Calculated properties

| formula | symmetry | system | method | remark | d(S–Si) to the closest Si atom [angstrom] | radial force constant of the shortest S–Si pair [eV/Å²] | distance between S and its 2nd closest neighboring Si atom [angstrom] | S–Si stretching force constant for the 2nd nearest Si atom [eV/Å²] | interatomic distance r(S–Si) to the 3rd closest Si atom [angstrom] | S–Si stretching force constant for the 3rd nearest Si atom [eV/Å²] |
|---|---|---|---|---|---|---|---|---|---|---|
| beta-Si3N4 | P63/m | S on N's site, 2c (on the threefold axis) N site, charge -1 | DFT-PBEsol | its small supercell probably lowers the symmetry | 2.05 | 16.0 | 2.06 | 15.1 | 3.09 | 0.9 |